Calculated properties

[r²SCAN+rVV10] nonpolar layered hexagonal GaN in which the layers are held flat and scandium substitutes for 41.7% of the cations by filling neighboring basal layers in sequence, unstrained Ga28Sc20N48 supercell (remark: not checked against measurements): ΔE relative to wurtzite = 146.3 meV per formula unit
[transition-state theory on rev-vdW-DF2//r²SCAN+rVV10] clean Ru(0001) surface, reaction Ru(EtCp)(dmpd) → C14H19Ru* + H* (by C-H scission; Ru(EtCp)(dmpd) = (2,4-dimethylpentadienyl)(ethylcyclopentadienyl)ruthenium) at a full inhibitor layer of butanal (bound by butanal → C4H7O* + ½ H2; 3.8 per nm²), less one molecule per cell,, 1.57 nm² periodic slab, gas held at 10 Pa (remark: not checked against measurements; with estimated vibrations): Arrhenius activation energy E_a with the adsorbed state as initial state, T = 250 °C = 0.41 eV, log k (base 10, k in s⁻¹) for the surface reaction from the adsorbed state at 250 °C = 10.1, log10 of the reverse rate constant in s⁻¹ at 250 °C = 6.1, log10 of the fraction of impinging molecules that react at 250 °C = -4.1
[transition-state theory on optB88-vdW//r²SCAN+rVV10] (0001) face of 4H-SiC with a single hydrogen atom on every outermost silicon, reaction Si-H* + MoOCl4 → Si-Cl* + MoHOCl3, 0.98 nm² periodic slab, gas held at 10 Pa (remark: r2SCAN+rVV10 missed its lab check on sticking probabilities; an electron probably moves on adsorption; on the hexagonally stacked one of this polytype's two terraces; with estimated vibrations): log10 of the net turnover frequency in s⁻¹ at 150 °C, neglecting competing reactions = -16.5, log10 of the net turnover frequency in s⁻¹ at 250 °C, neglecting competing reactions = -13.4, log10 of the net turnover frequency in s⁻¹ at 350 °C, neglecting competing reactions = -11.3, log10 of the net turnover frequency in s⁻¹ at 450 °C, neglecting competing reactions = -9.8
[DFT (r2SCAN)] polar orthorhombic (Pca21) ZrO2 with Al on 3.12% of the cation sites, Ga on 3.12% of the cation sites and compensating vacancies on 1.56% of the O sites, stress-free, one quasi-random Zr30AlGaO63 cell, uniform polarization reversal with oxygen crossing the cation planes, through Pbcm (remark: not checked against measurements): ferroelectric switching barrier = 135.2 meV per formula unit, energy of the switched state referenced to the as-built state, dopants staying on the same sites = 10.1 meV per formula unit, spontaneous polarisation along c, taken as half the switched charge = 73.9 μC cm⁻²
[scalar-relativistic PBE0] free pair of neutral bromine and platinum atoms, lowest-lying state found, measured from the free-atom dissociation limit (remark: not checked against measurements): interaction potential at an internuclear distance of 0.35 Å = 9314.4 eV, interaction potential at an internuclear distance of 0.4 Å = 6408.0 eV, interaction potential at an internuclear distance of 0.45 Å = 4519.8 eV, interaction potential at an internuclear distance of 0.5 Å = 3217.0 eV, interaction potential at an internuclear distance of 0.6 Å = 1693.2 eV, interaction potential at an internuclear distance of 0.7 Å = 963.9 eV
[r²SCAN+rVV10] amorphous SiO2 with 4.1 OH per nm², reaction O-H* + Hf(OtBu)4 → O-Hf(OtBu)3* + tBuOH (Hf(OtBu)4 = tetrakis(tert-butoxo)hafnium) at a full inhibitor layer of bis(dimethylamino)dimethylsilane (bound by SiMe2(NMe2)2 + H* → SiC4H12N* + C2H7N; 2.1 per nm²), less one molecule per cell,, 1.45 nm² cell (remark: one patch of a glass that a learned potential made; the reference layer relaxed to a lower form; the slab has a lower form): Bader charge on the reacting H atom in the transition state = 0.63 e, Bader charge on the reacting Hf atom in the transition state = 2.66 e
[HSE06 on r²SCAN+rVV10 geometries] polar orthorhombic (Pca21) Hf0.5Zr0.5O2 with Lu on 3.12% of the cation sites and Ta on 3.12% of the cation sites, stress-free, one quasi-random Hf15Zr15LuTaO64 cell (remark: not checked against measurements): calculated E_gap (counting any defect levels) = 5.34 eV
[rev-vdW-DF2] the reaction SiH2F* → SiH2* + F* on Si/Ti-terminated Ti5Si3(0001) (remark: this method missed its lab check; the program warned about an electronic state; the barrier may be too low, as DFT didn't follow the whole path): activation energy from the adsorbed reactant = 0.42 eV
[rev-vdW-DF2//PBE0-D3(BJ)] gas-phase reaction CH3F → CH3 + F (remark: not checked against measurements): ΔH_r(T = 298 K) = 485.2 kJ mol⁻¹
[scalar-relativistic r²SCAN] free pair of neutral lithium and boron atoms, lowest unrestricted SCF solution located: N↑ − N↓ at 0.6 Å separation = 2, N↑ − N↓ at 0.7 Å separation = 2, N↑ − N↓ at 0.8 Å separation = 2, N↑ − N↓ at 0.9 Å separation = 2, N↑ − N↓ at 1 Å separation = 2, N↑ − N↓ at 1.1 Å separation = 2
[LAK on r²SCAN geometries] a-In–Ga–Zn–O with cation ratio In:Ga:Zn = 2:1:1, In atom (bonded to 5 O; 3.54 Å from the defect) at an O vacancy holding two H (charge 0; as two H on metals; the missing O was bonded to 4 In; nearest metals In at 1.9 Å, In at 2.4 Å, In at 2.6 Å, In at 3.5 Å and In at 3.6 Å) (remark: such values missed their lab check, which had only other elements; a learned potential made the glass; includes a lasting rearrangement of the glass): indium-115 quadrupolar coupling C_Q = -237 MHz
[HSE06 (relaxed in HSE06)] interstitial H in amorphous In-Zn-O with an In/Zn atomic ratio of 1/2, 156-atom supercell, sample 7, E_F at the CBM, referenced to ½H2 (remark: a learned potential made the glass; the activation energy is too high, to judge by measurements; a lower path may be missing): formation plus migration energy for long-range diffusion, from the lowest-energy site, charge state +1 = 0.09 eV
[B3LYP-D4/C-PCM] the second transition state in the aqueous oxidation of the Ge-Si bond of Ge(SiH3)(OH)2-SiH3 (a cluster model of SiGe) by peracetic acid with HF, 3 further explicit waters, etchant at 1 mol/L, its parts already together, multistep oxidation; at this point: Ge-O forms, Ge-Si breaks, O-O breaks and H transfer: length of the Ge–Si bond to the leaving group = 2.572 Å, unsigned wavenumber of the imaginary mode = 178 cm⁻¹, d(Ge–O) of the forming bond = 2.662 Å, forming bond–leaving group bond angle = 41 °
[LAK on r²SCAN geometries] glassy InGaZnO4, O vacancy (charge +1; the missing O was bonded to 3 In and 1 Zn; nearest metals In at 2.1 Å, In at 2.3 Å, In at 2.4 Å, Zn at 2.4 Å and Zn at 3.0 Å) (remark: not checked against measurements; a learned potential made the glass; it may ionize in a larger cell; this form is never the stable one in HSE06): standard deviation of the full EPR spectrum due to In, Ga and H hyperfine splittings = 333.7 mT, RMS field spread σ_B of the whole In, Ga and H EPR hyperfine pattern about its center of gravity (largest single-nucleus contribution excluded) = 49.3 mT, spin participation ratio (as a fraction of a cell of about 170 atoms) = 0.061
[ωB97M-V//ωB97X-D3(BJ)] gaseous SiEt(OMe)2, name: ethyldimethoxosilicon (remark: not checked against measurements): ionisation energy (vertical) = 7.07 eV, adiabatic ionization potential = 5.73 eV, VEA = 0.44 eV, adiabatic electron affinity E_ea = 1.27 eV, VDE of the anion = 1.95 eV
[rev-vdW-DF2] reaction Ir(chd)* + O* → Ir(cyclo[CH2CHCHCHCHCH])* + OH* on Ir(111), chd: 1,3-cyclohexadiene: d_TS(C-H), breaking bond = 1.40 Å, transition-state H–O distance for the bond being formed = 1.21 Å, ν_imag of the transition state (magnitude, slab frozen) = 1323 cm⁻¹, net Bader charge of the adsorbate at the transition state = -0.35 e, zero-point energy correction to the forward activation energy = -0.18 eV
[ωB97M-V//ωB97X-D3(BJ)] gaseous BHCl, name: chlorohydridoboron (remark: not checked against measurements): ionisation energy (vertical) = 8.59 eV, VEA = 0.22 eV, adiabatic electron affinity E_ea = 0.73 eV, VDE of the anion = 1.31 eV
[rev-vdW-DF2] SiH2CH3 on Si-terminated NbSi2(10-12): q_ads (Bader) = -0.37 e, ΔΦ (after minus before adsorption) at one adsorbate per 1.53 nm² = -0.28 eV, largest harmonic frequency of the adsorbed species = 3033 cm⁻¹
[r²SCAN+rVV10] amorphous SiBCN with 8% H (modelled as Si28B24N54C8H10), reaction B-N + H2 → B-H + H-N of one molecule with one B-N bond, at one 1.4 Å bond picked as typical, with the attacked B bonded to 2 N and 1 C, and the leaving N to 1 H, 1 B and 1 Si at angles of 120° and 123° to the bond, at the transition state (remark: the glass is a bond-switching model; the attacked bond doesn't fully break): ν_imag (rest of the glass frozen) = 1470 cm⁻¹, distance between the attacked B and the leaving N = 1.52 Å, internuclear distance r between the target boron and the molecule's hydrogen atom that attacks it = 1.57 Å, H···H distance (attacking atom of the molecule to transferred atom) = 1.09 Å, r(leaving N···transferred H) = 1.28 Å
[a collision-limit estimate on ωB97M(2)//PBE0-D3(BJ)] the gas-phase reaction As(NMe2)2 → As(NMe2) + NMe2 (remark: not checked against measurements; a ground state's spin is unsure): log10 of the upper limit to the high-pressure-limit rate constant (s⁻¹) at 200 °C = -7.5, log10 of the upper limit to the high-pressure-limit rate constant (s⁻¹) at 300 °C = -3.0, log10 of the upper limit to the high-pressure-limit rate constant (s⁻¹) at 400 °C = 0.2
[binary-encounter-Bethe (BEB) theory on Hartree-Fock orbitals with an ωB97M-V threshold] gaseous InH(NMe2)2, name: bis(dimethylamido)hydridoindium (remark: not checked against measurements): ionization rate constant K_iz for Maxwellian electrons at T_e = 2 eV = 8e-16 m³/s, ionization rate constant K_iz for Maxwellian electrons at T_e = 3 eV = 5e-15 m³/s, ionization rate constant K_iz for Maxwellian electrons at T_e = 5 eV = 2.8e-14 m³/s, ionization rate constant K_iz for Maxwellian electrons at T_e = 10 eV = 1.4e-13 m³/s
[RPBE//r²SCAN+rVV10] β-phase ZrF4(100), reaction ZrI3* + F* + SiI4(g) → ZrI4* + SiFI3(g) at a top Zr atom (originally bonded to 6 F), simulation cell with a 1.54 nm² cross-section parallel to the surface (remark: not checked against measurements): ΔE_rxn for the ligand-uptake step = -0.58 eV
[DFT (r2SCAN)] fluorinated α-Al2O3(0001), with 15.3 bridging F per nm², recoil ejection of O from the surface, O sitting 2.07 Å below the top atom, 4-fold coordinated to substrate Al, kicked straight out along the normal, lateral cell area 1.37 nm², 0 K (remark: not checked against measurements): ΔE for removal of neutral O to infinity (all atoms frozen) = 10.41 eV
[B2GP-PLYP-D3(BJ)//ωB97X-D3(BJ)] gas-phase dissociative electron attachment e⁻ + SiCpH → SiH⁻ + Cp (remark: not checked against measurements): thermochemical onset at 0 K = 1.99 eV
[DFT (r2SCAN)] amorphous In-Ga-Zn oxide (In:Ga:Zn = 2:1:3), In atom (bonded to 5 O; 2.66 Å from the defect) at interstitial H (charge +1; as a hydroxyl; nearest metals Ga at 2.4 Å, In at 2.6 Å, In at 2.7 Å, In at 2.8 Å and In at 3.1 Å) (remark: such values missed their lab check, which had only other elements; a learned potential made the glass): indium-115 quadrupolar coupling C_Q = 143 MHz, EFG asymmetry parameter η = 0.50
[optB88-vdW//rev-vdW-DF2] reaction CNH2* → NH2* + C* on Si-terminated ZrSi2(021) (axes c < a < b) (remark: the same calculation in rev-vdW-DF2 missed its lab check): activation energy from the adsorbed reactant = 0.55 eV
[transition-state theory on rev-vdW-DF2//r²SCAN+rVV10] hydroxylated ZrO2(-111) in the monoclinic phase, with 4.5 bridging OH/nm², tricarbonyl(trimethylenemethane)ruthenium adsorbed on a full inhibitor layer of aniline (bound by aniline + OH* → C6H6N* + H2O; 2.3 per nm²), less one molecule per cell,, cell footprint 1.33 nm² (remark: not checked against measurements; with estimated vibrations): Arrhenius parameter E_a of molecular desorption at 250 °C = 0.76 eV, log10(k_des/s⁻¹) for molecular desorption at 150 °C = 7.9, log10(k_des/s⁻¹) for molecular desorption at 250 °C = 9.6, log10(k_des/s⁻¹) for molecular desorption at 350 °C = 10.8
[ωB97M-V/C-PCM//B3LYP-D4] NH2O⁻-induced splitting of Si(OSiH3)3-OH (SiO2 model cluster) at its Si–O bond under aqueous conditions, 3 extra explicit H2O, [etchant] = 1 M, associative pathway (remark: this method missed its lab check): Gibbs free energy of the reactant complex relative to the separated reactants at 25 °C = -29.0 kJ mol⁻¹, G(TS1) − G(separated reactants) for Si–O formation at 25 °C = 19.8 kJ mol⁻¹, G(first intermediate, adduct) − G(separated reactants) at 25 °C = -16.9 kJ mol⁻¹, Gibbs energy of the Si–O bond-forming transition state (TS2) at 25 °C measured from the reactants at infinite separation = 41.1 kJ mol⁻¹, relative Gibbs energy of the adduct INT2 (25 °C, separated reactants as zero) = 15.5 kJ mol⁻¹, Gibbs free energy change from the isolated reactants to the third transition state (coupled Si-O cleavage and H transfer) at 25 °C = 27.5 kJ mol⁻¹
[DFT (r2SCAN)] monoclinic HfO2 (P21/c, no. 14), substitutional arsenic on the oxygen site, at the O site with 3 Hf neighbors (average distance 2.08 Å), spin moment 1 μB in the 0 charge state and 0 μB in the -1 charge state (remark: one charge is never the lowest (negative U); such values missed their lab check): energy released on relaxing charge state 0 from the equilibrium geometry of charge state -1 to its own = 0.87 eV, S_HR in charge state 0, from the geometry of charge state -1 = 23, effective phonon energy ħΩ in charge state 0, along the 0/-1 configuration coordinate = 30 meV, energy released on relaxing charge state -1 from the equilibrium geometry of charge state 0 to its own = 0.89 eV, S_HR in charge state -1, from the geometry of charge state 0 = 23, effective phonon energy ħΩ in charge state -1, along the 0/-1 configuration coordinate = 31 meV
[r²SCAN+rVV10] isolated AlN(110) slab of 16 cation planes built from the B1 (Fm-3m) phase, clean slab (remark: not checked against measurements): average bond length d_avg in cation layer 7 from the surface (mean of both sides of the slab) = 2.015 Å, average bond length d_avg in cation layer 8 from the surface (mean of both sides of the slab) = 2.015 Å
[RPBE on r²SCAN geometries] Rh_i in amorphous Ta36Si14N50, seeded in the largest open-volume sites and relaxed, site-averaged (remark: the same calculation in r2SCAN missed its lab check; a learned potential made the glass; the glass settled further at some sites; single hops understate the barrier to diffusion): min E_m (single hop) = 1.26 eV, solution energy at the easiest hop's saddle against bulk Rh = 1.23 eV
[DFT (r2SCAN)] amorphous indium zinc oxide with an atomic In:Zn ratio of 1:5, In atom (neighbours O at 2.04, 2.08, 2.12, 2.13 and 2.20 Å; nearest metal Zn at 2.86 Å), defect-free, melt-quenched sample 2 (remark: not checked against measurements; a learned potential made the glass): ΔE_B(In 1s, initial state) with respect to the pristine-film In average = -0.56 eV